Q: What does ωB97M-V//ωB97X-D3(BJ) give for the gas-phase dissociative electron attachment e⁻ + ScHEt2 → ScHEt + C2H5⁻ (remark: not checked against measurements)?
A: The thermochemical threshold at 0 K is 3.11 eV.

Q: What does r2SCAN give for Si3Ge (P-4m2) with Bi on 0.694% of the Si sites (2.5×10²⁰ cm⁻³) (ordered alloy, periodic array of neutral dopants, site beside 2 Si and 2 Ge, at the undoped r2SCAN lattice, site symmetry mm2, no spin-orbit coupling) (remark: not checked against measurements)?
A: The calculated host bandgap before doping is 0.553 eV.

Q: What does ωB97X-D3(BJ) give for gaseous Ir(Me-amd)(cod)⁺ (doublet, cation of: (1,5-cyclooctadiene)(N,N'-dimethylacetamidinato)iridium)?
A: The Hirshfeld charge of the iridium atom is 0.37 e, the Hirshfeld charge on the N,N'-dimethylacetamidinato ligand is 0.27 e, the Hirshfeld charge on the 1,5-cyclooctadiene ligand is 0.35 e, the unpaired spin population on iridium from Hirshfeld analysis is 0.72, the Hirshfeld spin population on the N,N'-dimethylacetamidinato ligand is 0.23 and the Hirshfeld spin population on the 1,5-cyclooctadiene ligand is 0.04.

Task: estimate the ωB97M-V//r2SCAN+rVV10 result for HF adsorbed on the bare a-InGaZnO4 surface (a = amorphous) (adsorbed without dissociation, 0.86/nm²) (remark: not checked against measurements; one small patch, and a learned potential made the glass; at best metastable, as a reacted form is lower in r2SCAN+rVV10).
Answer: electronic adsorption energy ΔE_ads, exothermic negative -0.77 eV

Task: estimate the r2SCAN result for Ni [Fm-3m] (fully relaxed (110)[1-10] shear deformation) (remark: not checked against measurements).
Answer: engineering shear strain γ at the ideal shear strength 19 %

Task: estimate the a collision-limit estimate on ωB97M-V//PBE0-D3(BJ) result for the gas-phase reaction Ag(allyl) → Ag + allyl (remark: not checked against measurements).
Answer: upper bound on log10(k∞/s⁻¹) at 200 °C 1.9, upper bound on log10(k∞/s⁻¹) at 300 °C 4.3 and upper bound on log10(k∞/s⁻¹) at 400 °C 5.9

Task: estimate the RPBE//rev-vdW-DF2 result for the reaction 12/7 Ni2Si(s) + Ni(CH2CHCH2)Cp(g) → 1/7 Ni31Si12(s) + 11/2 C(s) + 5/2 CH4(g) (remark: this method missed its lab check, putting depositions too far uphill).
Answer: electronic energy change of the reaction, ΔE -3.77 eV, free energy change of the reaction at 200 °C, 1 bar of each gas -4.51 eV, free energy change of the reaction at 300 °C, 1 bar of each gas -4.65 eV and free energy change of the reaction at 400 °C, 1 bar of each gas -4.78 eV

Q: What does HSE06 on r2SCAN+rVV10 geometries give for an isolated slab with 6 metal-atom layers built from bulk P21/c ZrO2 in the (100) orientation (both in-plane lattice parameters strained by +3%, bare faces) (remark: not checked against measurements; the k-mesh can miss a band edge)?
A: The electron affinity measured from the bulk E_C to the mean of the two surface vacuum levels is 3.47 eV.

Task: estimate the HSE06 ΔSCF on r2SCAN geometries result for a B substitutional on Al paired with a Si substitutional on Al in Al1 N1 (charge +1, atom: B with 3 N at 1.55 Å, part of the defect) (remark: such values missed their lab check, which had only other elements).
Answer: B 1s core-level shift with respect to B_Al in the 0 charge state 0.73 eV

Q: What does HSE06 + Boltzmann transport with a constant mean free path give for N6 Nb5 [P6_3/mcm] (r2SCAN-relaxed structure) (remark: not checked against measurements)?
A: The [ρ(B) − ρ(0)]/ρ(0) (orbital, B ⊥ J, mean of three axes, Bλ = 100 T nm) is 2.2 %, the [ρ(B) − ρ(0)]/ρ(0) (orbital, B ⊥ J, mean of three axes, Bλ = 1000 T nm) is 42 %, the longitudinal orbital magnetoresistance Δρ/ρ at Bℓ = 100 T nm, averaged over three axes is 0.94 % and the longitudinal orbital magnetoresistance Δρ/ρ at Bℓ = 1000 T nm, averaged over three axes is 17 %.

Task: estimate the r2SCAN result for a (100) slab of Ir [Fm-3m] (slab thickness 15.4 Å, relaxed 1×1 surface cell, interlayer spacing at the cut 1.92 Å, Ir at a depth of 1.81 Å from the outermost atom).
Answer: outward relaxation relative to the bulk-terminated position 0.03 Å, displacement parallel to the surface from the ideal bulk site 0.00 Å, Bader effective charge Q 0.08 e and minimum Ir-Ir distance 2.642 Å

Task: estimate the HISS result for a Ge dangling bond (backed by two Ge and one O) near the interface of GeO2 on Ge(001) (0.8 Å into the Ge from interface 1) (remark: one site in one model; the same calculation in HSE06 failed its lab check on Si and SiC).
Answer: ε(+1/0) − E_VBM, Ge 0.07 eV and ε(0/-1) − E_VBM, Ge 0.52 eV

Q: What does LDA give for polar orthorhombic (Pca21) ZrO2 with In on 3.12% of the cation sites and Ta on 3.12% of the cation sites (stress-free, one quasi-random Zr30InTaO64 cell) (remark: not checked against measurements)?
A: The calculated energy gap (counting any defect levels) is 3.62 eV.

Q: What does r2SCAN with half a core hole give for an O atom (neighbours Zn at 2.06 Å (which has 4 O), In at 2.09 Å (4 O), In at 2.12 Å (5 O); 2.04 Å from the defect) at an O vacancy (charge +2; the missing O was bonded to 4 In; nearest metals In at 1.8 Å, In at 2.2 Å, In at 2.2 Å, In at 2.8 Å and In at 3.6 Å) in In-Ga-Zn oxide (amorphous, 5:1:6 metal atomic ratio) (1 eV smearing, energy calibration from the experimental ZnO peak position) (remark: such values missed their lab check; a learned potential made the glass; includes a lasting rearrangement of the glass)?
A: The O K-edge absorption onset at a cross section of 0.25 Mb is 530.35 eV, the intensity-weighted mean energy of the O K-edge absorption (528–548 eV) is 538.10 eV, the energy of the 1st of 3 peaks in the oxygen K-edge X-ray absorption spectrum is 533.4 eV, the photon energy of O K-edge absorption peak 2 of 3 is 540.2 eV and the O K-edge XAS peak energy E_peak (3rd of 3) is 542.5 eV.

Q: What does ωB97X-D3(BJ) give for the Al(CH3)3 + SiHCl3 → Al(SiCl3)(CH3)2 + CH4 silylation transition state in the gas phase (singlet PES)?
A: The length of the Al-C bond being cleaved is 2.10 Å, the MBO(Al–C) for the breaking bond is 0.68, the length of the H-Si bond being cleaved is 1.82 Å, the MBO(H–Si) for the breaking bond is 0.42, the length of the developing aluminum–silicon bond is 2.65 Å and the BO_Mayer(Al–Si) of the forming bond is 0.33.

Q: What does r2SCAN on HSE06 geometries give for interstitial O in ordered Hf0.5Zr0.5O2 [Pc] (polar orthorhombic phase, Hf and Zr in alternate (001) planes, charge -1, spin 1/2, about C1 symmetry, nucleus: O with 2 Hf at 2.02 to 2.10 Å and 1 Zr at 2.24 Å, 3.92 Å from the atom with the most spin) (remark: this charge is never the stable one; in a test radical the isotropic part was over 25% off the all-electron value)?
A: The ¹⁷O Fermi contact term is -3.33 MHz and the A_dip(¹⁷O) (A∥ = A_iso + 2A_dip) is -3.92 MHz.

Task: estimate the ωB97M-V//r2SCAN+rVV10 result for the etch step *Ga + *OH + HI(g) → *Ga-I + H2O(g) (HI turning OH into H2O) on GaAs(110), with one OH on each top Ga and one H on each top As (1.35 nm² slab cell) (remark: not checked against measurements; a higher saddle may lie on the way; the saddle covers only a later part of the step; the surface is metastable, as it has a lower form).
Answer: activation energy from the initial state 0.03 eV, transition-state energy relative to the separated reactants -0.91 eV and highest overall barrier between any state and a later state, with the desorption step counted 0.52 eV

Q: What does ωB97M-V//ωB97X-D3(BJ) give for the reaction Rh(NO)(g) + e⁻ → Rh⁻(g) + NO(g) (remark: not checked against measurements; unsure, as CCSD(T) disagrees; an atom's spin-orbit lowering may be too small)?
A: The thermochemical threshold at 0 K is 1.25 eV.

Q: What does r2SCAN give for Te-doped 4H-SiC (P6₃mc, 1.56% of Si sites substituted, 7.6×10²⁰ cm⁻³) (periodic array of neutral dopants, site beside 4 C (hexagonal), at the undoped r2SCAN lattice, site symmetry 3m) (remark: not checked against measurements; another form is close in energy, and other methods may prefer it)?
A: The average Te nearest-neighbor distance is 2.135 Å, the shortest Te nearest-neighbor distance is 2.088 Å, the longest Te nearest-neighbor bond length is 2.276 Å, the displacement of the Te atom from its ideal lattice site is 0.36 Å, the avg. NN bond length of the replaced host atom (undoped) is 1.888 Å and the ⟨Δa/a⟩ expected on full cell relaxation is 0.282 %.

Q: What does r2SCAN+rVV10 give for an O atom (bonded to C, and to Al of the surface; one of 2 alike) of intact adsorbed CO2 on bare, unpassivated (110) NiAl (adsorbed at a surface density of 1.08 × 10¹⁴ per cm²) (remark: at best metastable, as a reacted form is lower)?
A: The bond distance R(O–C) is 1.30 Å, the adsorbate–substrate bond distance d(O–Al) is 1.87 Å and the vertical offset Δz from the highest non-H atom of the pre-adsorption surface is 1.8 Å.

Task: estimate the r2SCAN on HSE06 geometries result for a Ni substitutional on Ga in beta-Ga2O3 [C2/m] (charge -1, spin 1, on the Ga site with 6 O at a mean 2.00 Å, about Cs symmetry, nucleus: Ga with 6 O at 1.90 to 2.12 Å, 3.02 Å from the atom with the most spin, mean of 2 alike).
Answer: nuclear quadrupole coupling constant (NQCC) of gallium-69 -7.49 MHz and integrated spin magnetization in the atom's Voronoi volume 0.000 electrons

Task: estimate the r2SCAN result for Mn on Ge's site in rutile GeO2 [P42/mnm] (in its lowest form at each charge) (remark: the supercell may bias an open shell's anisotropy; not checked against measurements).
Answer: lowest eigenvalue of the elastic dipole tensor in charge state -1, with the Fermi level at the VBM (positive for lattice expansion) 3.3 eV, intermediate principal value of the elastic dipole tensor (positive = expansive) for charge state -1, Fermi level at the VBM 6.0 eV and highest principal component of the elastic dipole tensor, P_max (charge state -1, Fermi level at the valence band maximum, positive for expansion of the host) 15.1 eV

Q: What does transition-state theory on rev-vdW-DF2//r2SCAN+rVV10 give for aniline adsorbed on amorphous MoO3 with 4.1 OH per nm² (a model of molybdenum's native oxide) (1.46 nm² cell) (remark: not checked against measurements; an electron probably moves on adsorption; one patch of a glass that a learned potential made; the adsorbed molecule is an ion)?
A: The activation energy of non-dissociative desorption at 250 °C (Arrhenius) is 0.74 eV, the base-10 logarithm of the rate constant for desorption of the intact molecule in s⁻¹ at 150 °C is 7.7, the base-10 logarithm of the rate constant for desorption of the intact molecule in s⁻¹ at 250 °C is 9.4, the base-10 logarithm of the rate constant for desorption of the intact molecule in s⁻¹ at 350 °C is 10.5 and the base-10 logarithm of the rate constant for desorption of the intact molecule in s⁻¹ at 450 °C is 11.3.

Q: What does B2GP-PLYP-D3(BJ)//ωB97X-D3(BJ) give for the EI fragmentation Ru(CO)(NH3) + e⁻ → [CO]⁺ + Ru(NH3) + 2e⁻ (gas phase) (remark: not checked against measurements; a ground state's spin is unsure)?
A: The thermochemical threshold at 0 K is 17.09 eV.